Computed values

Crystal & Space group & System & Functional & Remark & Result \\
\hline
pristine a-InGaZnO$_4$ after adsorption of 3.4 H/nm² & - & reaction H(g) → H(surface), A = 1.16 nm² per surface cell & HSE06//r2SCAN+rVV10 & not checked against measurements; a rebuilt layer, which a real surface needn't reach; one patch of a glass that a learned potential made & mean reaction energy between zero coverage and this coverage -3.10 eV \\
H–Si(100)(2×1) with one Si–H bond per dimer atom & - & Al atom (in C5H13AlO; bonded to O and 2 C, and to Si of the surface) of reacted AlMe2(OiPr) (inserted into a surface Si-Si bond), 0.85 nm⁻² coverage & HSE06 ΔSCF on r2SCAN+rVV10 geometries & not checked against measurements; other products may be lower & Al 2p3/2 binding energy shift vs. gaseous dimethylaluminum isopropoxide (reference Al bonded to O and 2 C) -2.09 eV \\
amorphous Al$_2$O$_3$ surface with an OH density of 7.2 nm⁻² & - & reaction [C6H4N3]* + Mo(CO)6 → [C6H4N3]Mo(CO)5* + CO at a full inhibitor layer of benzotriazole (bound by benzotriazole + OH* → C6H4N3* + H2O; 3.6 per nm²), 1.11 nm² supercell, gas pressure 10 Pa & transition-state theory on ωB97M-V//r2SCAN+rVV10 & not checked against measurements; one patch of a glass that a learned potential made; the slab has a lower form; with estimated vibrations & log10 of the net rate per site in s⁻¹ at 150 °C, ignoring competing reactions -13.1; log10 of the net rate per site in s⁻¹ at 250 °C, ignoring competing reactions -10.6; log10 of the net rate per site in s⁻¹ at 350 °C, ignoring competing reactions -8.9 \\
loss of one H atom from adsorbed CHCHCHCHC to the Ru(10$\bar{1}$1) surface, leaving CHCCHCHC* and H* & - & - & optB88-vdW//rev-vdW-DF2 & the same calculation in rev-vdW-DF2 missed its lab check; the saddle is mainly another motion than the bond's breaking & activation energy (E$_a$) relative to the adsorbed reactant state 0.80 eV \\
gaseous SiCl4(PMe3)⁻ & - & doublet, anion of: tetrachloro(trimethylphosphine)silicon & ωB97X-D3(BJ) & - & largest Cl–Si–P bond angle 177 deg \\
W(110) whose terrace holds 0.9 I atoms per nm² & - & etch step *WI3 + *I → WI4(g) (the W is an adatom, and takes I from the terrace), A = 1.13 nm² per surface cell & rev-vdW-DF2//r2SCAN+rVV10 & not checked against measurements; the initial surface has a lower form & ΔE$_{rxn}$ with the product adsorbed in its lowest-energy form found 0.29 eV \\
amorphous In-Ga oxide (In:Ga = 3:1) & - & 14 non-hydroxyl O atoms (those within 4 Å of the defect) at interstitial H (charge -1; as a hydroxyl; nearest metals In at 2.6 Å, In at 2.7 Å, In at 2.8 Å, In at 2.9 Å and In at 3.1 Å) & r2SCAN & not checked against measurements; a learned potential made the glass; it may ionize in a larger cell; metals trap two of the electrons, and in HSE06 such forms are almost never as stable as charge +1; without the cell's charged background, about 0.2 eV higher per unit of positive charge & mean initial-state O 1s core-level shift (CLS) in binding energy vs. the same atoms without the defect -0.05 eV \\
O_i in a-In-Zn-O (In:Zn = 1:5) & - & averaged over sites & DD-PBE0 & a learned potential made the glass; not checked against measurements, and a related check on crystals missed & (0/-2) defect level below the bottom of the conduction band 1.04 eV; (0/-2) defect level above the top of the valence band 1.71 eV \\
polar orthorhombic (Pca21) Hf0.5Zr0.5O2 with Ca on 3.12% of the cation sites and compensating vacancies on 1.56% of the O sites & - & (111) film at -3% biaxial strain, one quasi-random Zr16Hf15CaO63 cell, single domain, axis 1 the long one and 3 along the polarization as counted from fluorite & r2SCAN+rVV10 & not checked against measurements & piezoelectric strain coefficient d$_{33}$,f of a clamped thin film, normal to the film plane -5.48 pm/V \\
Al(CH$_3$)$_3$/Al$_3$Sc(111) (Al/Sc termination, acac precoverage 2.5 × 10¹⁴ cm⁻²) & - & 2.03 nm² cell, acac: acetylacetonate & rev-vdW-DF2 & the layer rearranges into a higher form than its reference, and a lower one may exist & shortest Al_ads–Al_surf distance 2.82 angstrom; nearest-neighbour Al_ads–Sc_surf distance 3.07 angstrom; nearest-neighbour C_ads–Sc_surf distance 2.71 angstrom; maximum Al–C bond distance in the adsorbate 2.04 angstrom \\
cubic iridium & Fm$\bar{3}$m & freestanding 1.16-nm-thick (100)-oriented thin film, 6 atomic planes, ordered array of 6.7 N adatoms per nm² on the upper surface, at 300 K, current flow in the [011] direction & RPBE on rescaled r2SCAN geometries & not checked against measurements & ballistic conductance per unit width at E − E$_F$ = -0.2 eV 19.2 G₀/nm; ballistic conductance per unit width at E − E$_F$ = -0.1 eV 17.4 G₀/nm; ballistic conductance per unit width at E − E$_F$ = +0.1 eV 18.7 G₀/nm; ballistic conductance per unit width at E − E$_F$ = +0.2 eV 19.1 G₀/nm \\
HF-covered Ge(100), 3.1 molecules/nm² adsorbed on the clean p(2×2) buckled-dimer reconstruction & - & removal of one surface atom as GeF(g), A = 1.28 nm² per surface cell & rev-vdW-DF2//r2SCAN+rVV10 & not checked against measurements; an upper bound & lowest-energy removal cost among the sites examined, any ligands taken off the surface 4.19 eV \\